rVV10 gives BrCd2I3 (Pm, no. 6) (remark: doubtful: it relaxed to a cell whose proportions differ from the given one's by over 8%) an electron band mass of 0.22 mₑ.
HISS predicts that Bi2F8Zn (C2/m, no. 12) has an electron band mass of 1.09 mₑ.
TM predicts that GeS2Se2Sn (P1, no. 1) (remark: doubtful) has an electron band mass of 0.69 mₑ.
HLE17 gives Sn2SiTe3S (Cm) an electron band mass of 0.63 mₑ.
HSE06+D3(BJ) predicts that BiBrPo (P3m1, no. 156) has an electron band mass of 0.13 mₑ.
DFT-PBEsol gives FeSi-type ruthenium monosilicide (P213, no. 198) (remark: doubtful: the gap is so narrow that the bands may be inverted) an electron band mass of 0.93 mₑ.
TASK gives Cd3HgMgSeTe4 (P1, no. 1) an electron band mass of 0.16 mₑ.
DFT-PBEsol gives CdS3SeTeZn4 (C2, no. 5) an electron band mass of 0.11 mₑ.